{"compound": "Ba₂PbO₂S₂", "space_group": "No. 11", "system": "cell parameters taken from Ba₂GeO₂S₂", "method": "GW (G₀W₀@r2SCAN)", "calculated smallest direct gap [eV]": 2.365}